Calculated properties

A Si interstitial (Siᵢ) in hexagonal tantalum silicide TaSi₂ (space group P6₂22) was studied in RPBE (remark: not checked against measurements), where its effective formation energy (stoichiometric crystal at 300 °C) equals 4.02 eV.
a neutral Fe atom interacting with a neutral Se atom in vacuum (lowest-energy state found, classical scattering from the repulsive branch, as a function of c.m. collision energy) was studied in scalar-relativistic ωB97M-V (remark: not checked against measurements), where its momentum-transfer cross section (at 100 eV) equals 3.70 Å², its momentum-transfer cross section (at 300 eV) equals 2.33 Å², its momentum-transfer cross section (at 1000 eV) equals 1.24 Å² and its momentum-transfer cross section (at 3000 eV) equals 0.620 Å².
Si on N's site next to interstitial H in beta-Si3N4 (space group P63/m) (charge +1, spin 1/2, on the N site with 3 Si at a mean 1.74 Å, about Cs symmetry, nucleus: N with 3 Si at 1.68 to 1.73 Å, 3.12 Å from the atom with the most spin) was studied in r2SCAN on HSE06 geometries (remark: this charge is never the stable one), where its quadrupole coupling eQVzz/h of ¹⁴N equals -1.99 MHz and its net spin on the atom (in its Voronoi cell) equals 0.047 electrons.
Within GGA-PBEsol, monoclinic (P21/c) ZrO2 with La on 6.25% of the cation sites and compensating vacancies on 1.56% of the O sites (clamped to the polar phase's (111) plane at +2% biaxial strain, in its own lowest orientation, one quasi-random Zr30La2O63 cell) (remark: not checked against measurements) is found to have a shortest edge of the pseudocubic cell of 4.999 Å, a middle edge of the pseudocubic cell of 5.155 Å and a longest edge of the pseudocubic cell of 5.354 Å.
the elementary step *Al(acac)I → *AlI + *acac over Al/Ni-terminated NiAl(110) (acac: acetylacetonate) was studied in optB88-vdW//rev-vdW-DF2 (remark: the same calculation in rev-vdW-DF2 missed its lab check), where its activation barrier from the adsorbed reactant equals 1.07 eV.
Within r2SCAN+rVV10, Ti-substituted Pbca Hf₀.₅Zr₀.₅O₂ (antipolar orthorhombic), Ti/(all cations) = 6.25% (lattice-matched to the polar phase's (111) plane under 0% biaxial strain, own minimum-energy orientation, cation disorder from a single Hf₁₅Zr₁₅Ti₂O₆₄ SQS) (remark: not checked against measurements) is found to have a shortest edge of the pseudocubic cell of 5.001 Å, a middle edge of the pseudocubic cell of 5.053 Å and a longest edge of the pseudocubic cell of 5.231 Å.
Within ωB97M-V without VV10//ωB97X-D3(BJ), gaseous Te(iPr)F (name: fluoro(isopropyl)tellurium) (remark: not checked against measurements) is found to have a mean static electronic polarizability of 11.7 Å³.
vacant O site near the boundary between non-crystalline SiO₂ and non-crystalline InGaZnO₄ (model 2) (5.4 Å into the amorphous SiO2 from interface 1, total charge 0, reaction: Si-Si + H2O → Si-OH + H-Si) was studied in RPBE (remark: one path at one site in one model; may include a change elsewhere in the stack; not checked against measurements), where its energy of the initial state relative to the neutral site alone and H2O in the gas equals -0.05 eV, its energy of the transition state relative to the neutral site alone and H2O in the gas equals 2.13 eV and its energy of the final state relative to the neutral site alone and H2O in the gas equals 0.14 eV.
Within LAK on r2SCAN geometries, an O atom (bonded to 1 In and 3 Zn at 1.90 to 2.27 Å) in indium zinc oxide (amorphous, 1 In per 1 Zn) (melt-quench model no. 1, without defects) (remark: such values missed their lab check; a learned potential made the glass) is found to have a quadrupole coupling C_Q of ¹⁷O of 3.39 MHz.
Y replacing Si (YSi) in 4H-SiC (4H polytype, charge 0, spin 1/2, on the quasi-cubic site of Si, about Cs symmetry, nucleus: C with 4 Si at 1.86 to 1.90 Å, 2.72 Å from the atom with the most spin, mean of 2 alike) was studied in r2SCAN on HSE06 geometries, where its net spin on the atom (in its Voronoi cell) equals 0.059 electrons.
the NH₂OH + Si(NH₂)(NHSiH₃)₃ reaction yielding NH₃ + Si(ONH₂)(NHSiH₃)₃ in water (in pure water, 1 M undissociated molecules, continuum solvation only) was studied in DLPNO-CCSD(T)/CBS//B3LYP-D4 plus ωB97M-V/SMD solvation (remark: checked against only a few measurements), where its Gibbs energy of reaction at 25 °C equals -40.2 kJ/mol.
Within optB88-vdW//rev-vdW-DF2, the decomposition of surface-bound CH₃CH₂OH to surface-bound CH₂CH₂OH and H on Mo(110) with 5.3 coadsorbed Br atoms per nm² (slab cell with a surface area of 1.12 nm²) (remark: the same calculation in rev-vdW-DF2 missed its lab check on clean surfaces' barriers; any barrier to entering the layer is left out) is found to have an energy of the transition state relative to the gas-phase reactant of 0.24 eV.
Within harmonic transition-state theory on optB88-vdW//rev-vdW-DF2, the reaction Pt(CH₂CHCH₂)₂* → Pt(CH₂CHCH₂)* + CH₂CHCH₂* on Si-terminated PtSi(011) (axes b < a < c) (remark: the same calculation in rev-vdW-DF2 missed its lab check on barriers) is found to have a log10 of the forward rate constant in s⁻¹ (200 °C) of 7.9, a log10 of the forward rate constant in s⁻¹ (300 °C) of 8.8, a log10 of the forward rate constant in s⁻¹ (400 °C) of 9.5, a log10 of the backward rate constant in s⁻¹ (300 °C, per site at unit coverages) of 8.9 and a log10 of the reaction probability per collision from the gas (300 °C) of 0.0.
The H interstitial (Hᵢ) in hexagonal vanadium silicide VSi₂ (space group P6₂22) (another low-energy site, H coordinated by 2 V and 2 Si, 1.62 Å from the closest ideal Si lattice site) was studied in RPBE on rescaled r2SCAN geometries (remark: not checked against measurements), where its relative energy (above r2SCAN's most stable site, which has H next to 2 V and 2 Si; without zero-point energy) equals 0.20 eV.
A Zn atom (bonded to 4 O and 1 H; to 5 O without the defect; 2.18 Å from the defect) at an O vacancy holding two H (charge 0; as two H on metals; the missing O was bonded to 1 In, 1 Ga and 1 Zn; nearest metals Ga at 1.9 Å, Zn at 2.3 Å, In at 2.5 Å, Ga at 2.8 Å and Ga at 3.1 Å) in amorphous form of InGaZnO₄ was studied in r2SCAN meta-GGA (remark: not checked against measurements; a learned potential made the glass; includes a lasting rearrangement of the glass; with the core hole its sign may differ), where its initial-state Zn 1s binding-energy shift (relative to its element's mean in the defect-free film) equals 0.44 eV and its initial-state Zn 1s binding-energy shift (relative to the same atom without the defect) equals 0.32 eV.
The Ar interstitial (Arᵢ) in zinc-blende SiGe (ordered phase of the alloy, lowest-energy point on the hopping path) was studied in GGA-PBEsol (remark: not checked against measurements), where its relaxation volume (charge 0) equals 25.6 Å³.
Within transition-state theory on HSE06-D3(BJ)//r2SCAN+rVV10, tetrakis(dimethylamido)molybdenum adsorbed on methylated amorphous SiO₂ with 2.8 Si-CH₃/nm² and 1.4 OH/nm² (model of SiOCH) (in-plane cell area 1.45 nm²) (remark: not checked against measurements; one patch of a glass that a learned potential made; the slab may have a lower form) is found to have a Arrhenius activation energy of molecular desorption (250 °C) of 0.94 eV, a log10 of the rate constant of molecular desorption in s⁻¹ (150 °C) of 7.3, a log10 of the rate constant of molecular desorption in s⁻¹ (250 °C) of 9.5, a log10 of the rate constant of molecular desorption in s⁻¹ (350 °C) of 10.9 and a log10 of the rate constant of molecular desorption in s⁻¹ (450 °C) of 11.9.
One Cl2 molecule in fluorinated silica glass (SiOF) at 7 at.% F (simulated as Si₃₆F₈O₆₈) (at one supercell's bottleneck, ringed by 8 Si and 8 O atoms and centred 2.44 Å from the nearest atom of the empty host, with a closest Cl–O contact of 2.84 Å) was studied in r2SCAN on r2SCAN+rVV10 geometries (remark: not checked against measurements; the glass is a bond-switching model), where its barrier to permeation (highest point of the easiest path through the glass, relative to the free gas) equals 1.28 eV and its barrier to diffusion (highest point of the easiest path through the glass, relative to the lowest site) equals 1.39 eV.
cubic gallium arsenide GaAs (space group F4̄3m) (tensile loading in the [210] direction, uniaxial stress state) was studied in HSE06 on r2SCAN geometries (remark: the same calculation in r2SCAN missed its lab check; a rough estimate, from a coarse k-mesh), where its ideal tensile strength (estimated at r2SCAN's peak strain) equals 15.1 GPa.
Within r2SCAN+rVV10, non-polar orthorhombic (Pbcn) HfO2 (clamped to the polar phase's (111) plane at +2% biaxial strain, in its own lowest orientation) is found to have a mean Bader charge of Hf of 2.74 e and a mean Bader charge of O of -1.37 e.
Within HSE06 ΔSCF on r2SCAN geometries, a defect pair of Ga replacing Sn and Sb replacing Sn (GaSn–SbSn) in rutile SnO₂ (charge 0, atom: Sb with 6 O at 1.98 to 2.03 Å, part of the defect) (remark: such values missed their lab check, which had only other elements) is found to have a core-level Sb 3d binding-energy shift (relative to Sb on Sn's site at charge +1) of -0.47 eV.
Si substituting for Hf at the 180° domain wall on (110) in ferroelectric orthorhombic (Pca2_1) Hf₀.₅Zr₀.₅O₂ (with the tetragonal pattern reversed and the polar layers in register, cations ordered in planes that alternate along c, charge 0, defect at (0.5, 0.5, 0) of the non-polar parent's cell, one defect per 74 Å² of wall) was studied in LDA on r2SCAN+rVV10 geometries (remark: not checked against measurements), where its binding energy to the wall (positive if they attract) equals 0.266 eV and its size of its energy difference between the two domains equals 0.000 eV.
The reaction RuO4 → RuO3* + O* at a full inhibitor layer of butyl(dimethylamino)dimethylsilane (bound by SiMe2(nBu)(NMe2) → SiC8H20N* + ½ H2; 1.9 per nm²) on bare Ru(0001) surface (1.57 nm² supercell, gas pressure 10 Pa) was studied in transition-state theory on r2SCAN+rVV10 (remark: not checked against measurements; an unconfirmed saddle; the inhibitors move aside, over an unknown barrier; with estimated vibrations), where its log10 of the reverse rate constant in s⁻¹ (250 °C) equals 10.4 and its log10 of the reaction probability per collision (250 °C) equals 0.0.
Within rev-vdW-DF2, a single F atom adsorbed on a suspended h-BN monolayer (remark: depends on the cell's size; such values missed their lab check) is found to have a transition level above valence band (+1/0) of -0.51 eV and a transition level relative to the vacuum level (+1/0) of -6.48 eV.
Within PBEsol ΔSCF on r2SCAN+rVV10 geometries, a B atom (in B2H6; bonded to 3 H, and to O of the surface) of reacted B2H6 (rearranged) on bare (1̄11) surface of monoclinic ZrO₂ (coverage = 0.75/nm2) (remark: not checked against measurements; other products may be lower) is found to have a core-level B 1s binding-energy shift (relative to B bonded to 4 H and B in gaseous B2H6) of -1.43 eV.
The reaction HfCl4 → HfCl3* + Cl* at a full inhibitor layer of butanal (bound by butanal → C4H7O* + ½ H2; 5.6 per nm²) on pristine TiN(100) (in-plane cell area 1.78 nm²) was studied in optB88-vdW//r2SCAN+rVV10 (remark: not checked against measurements; other bonds change too), where its reaction energy (from the separated reactants to the adsorbed products) equals -1.21 eV.
One triplet O2 molecule in amorphous Si₂N₂O network (at one cell's bottleneck, in a ring of 5 Si, 4 N and 1 O atoms, centred 1.9 Å from the nearest atom of the undisturbed glass, closest contact O to O 2.20 Å, at the transition state) was studied in r2SCAN+rVV10 (remark: a learned potential made the glass; the search can miss sites where the gas takes an electron or reacts; for the intact gas, which may also react with the glass; the gas is partly an ion, which semilocal DFT favours), where its harmonic wavenumber of the guest with the glass held still (highest mode) equals 1270 cm-1, its harmonic wavenumber of the guest with the glass held still (2nd highest mode) equals 430 cm-1, its harmonic wavenumber of the guest with the glass held still (3rd highest mode) equals 360 cm-1, its harmonic wavenumber of the guest with the glass held still (4th highest mode) equals 270 cm-1 and its harmonic wavenumber of the guest with the glass held still (5th highest mode) equals 180 cm-1.
Within DD-PBE0, N-doped amorphous In-Zn-O (one N_O, In:Zn = 1:2) (O site, d(O–Zn) = 1.88, 1.92, 1.94, 2.12 Å in the pristine structure) (remark: a learned potential made the glass; not checked against measurements, and a related check on crystals missed; one site in one model) is found to have a transition level below conduction band (+1/-1) of 0.71 eV and a transition level above valence band (+1/-1) of 1.96 eV.
Nb on Si's site in diamond cubic Si (space group Fd-3m) (charge +1, Nb relaxed off the site, no free-carrier scattering, 1e20 defects/cm³) was studied in PBEsol (partly with r2SCAN force constants) + T-matrix and Boltzmann transport (remark: the same calculation in r2SCAN missed its lab check on dopants that give free carriers; from a small supercell, whose images affect the defect strongly), where its mean phonon-defect scattering rate (1 THz) equals 0.45 ns⁻¹, its mean phonon-defect scattering rate (1.5 THz) equals 2.9 ns⁻¹, its mean phonon-defect scattering rate (2 THz) equals 15 ns⁻¹, its mean phonon-defect scattering rate (3 THz) equals 250 ns⁻¹, its mean phonon-defect scattering rate (4 THz) equals 160 ns⁻¹ and its mean phonon-defect scattering rate (6 THz) equals 150 ns⁻¹.
Within CCSD(T)//ωB97X-D3(BJ), gaseous SiMe(CF3) (name: methyl(trifluoromethyl)silicon) is found to have an adiabatic electron affinity of 1.38 eV.
the surface step Ti(C₂H₅)I₃* + H* ⟶ TiI₃* + C₂H₆* on Al₃Ti(110) terminated by Al was studied in harmonic transition-state theory on rev-vdW-DF2 (remark: this method missed its lab check on barriers), where its log10 of the forward rate constant in s⁻¹ (200 °C, per site at unit coverages) equals 3.7, its log10 of the forward rate constant in s⁻¹ (300 °C, per site at unit coverages) equals 5.5, its log10 of the forward rate constant in s⁻¹ (400 °C, per site at unit coverages) equals 6.7 and its log10 of the backward rate constant in s⁻¹ (300 °C, per site at unit coverages) equals -0.8.
A freestanding 0.71-nm-thick (111)-oriented thin film of cubic Ag (space group Fm3̄m) (3 monolayers, 300 K, transport along [101̄], projected onto atomic spheres) was studied in r2SCAN meta-GGA, where its share of the ballistic conductance (layer 1 from the top) equals 33.8 % and its share of the ballistic conductance (layer 2 from the top) equals 32.3 %.